Compound; Symmetry; Case; Method; Remark; Result
SbSO; I4/mmm; uniaxial strain ε = -1% along [110]; r2SCAN+D3(BJ)-ATM+SOC; -; "density of states within about 0.2 eV of the Fermi level 0.059 states/eV per atom; energy relative to the unstrained cell 1.142 meV/atom; uniaxial stress, positive in tension -2.104 GPa"
In2MgS4; I-42m; -; r2SCAN; -; energy of formation -1.03 eV per atom
Pt6ZrSi4; P-6m2; -; r2SCAN; -; volume 15.3 Å³ per atom
TlPS2Se2; P1; -; B1WC; -; calculated band gap 2.05 eV
InB5Sb6; P3m1; -; r2SCAN; -; density of states within about 0.4 eV of the Fermi level 0.212 states/eV per atom
PdPtTiMg; F-43m; -; HSE06; without LO-TO splitting; top optical phonon 302 cm⁻¹
In3BP4; Amm2; -; PBEsol; -; "shear modulus (Hill average) 29.35 GPa; Young's modulus (Hill average) 77.85 GPa; Poisson's ratio (Hill average) 0.326; Vickers hardness (empirical estimate) 4.431 GPa; longitudinal speed of sound in a polycrystal 4.963 km/s; transverse speed of sound in a polycrystal 2.519 km/s"
Ba2Cr2OSe2F2; I4/mmm; -; SevenNet-l3i5 (machine-learned potential); not the ground state; "shear modulus (Hill average) 25.70 GPa; Young's modulus (Hill average) 69.22 GPa; elastic constant C11 140.3 GPa; elastic constant C12 66.69 GPa; elastic constant C13 51.32 GPa; elastic constant C33 86.36 GPa"
Co2YMg2; I4/mmm; -; AM05; -; energy of formation 0.11 eV per atom
Al2Ga2PN3; Pmm2; -; PBEsol; -; bulk modulus 150 GPa
beta-GaCo; -; P = 9 GPa; HSE06; -; "density of states within about 0.2 eV of the Fermi level 0.259 states/eV per atom; mean Fermi velocity 6.242 10⁵ m/s"
Rh3Zr2Y; P4/mmm; -; LDA; -; energy of formation -0.79 eV per atom